[r²SCAN] Ag2GaBSe4 [No. 82], at 300 K: lattice thermal conductivity along the a axis = 0.75 W/m-K, lattice thermal conductivity along the b axis = 0.75 W/m-K, lattice thermal conductivity along the c axis = 0.53 W/m-K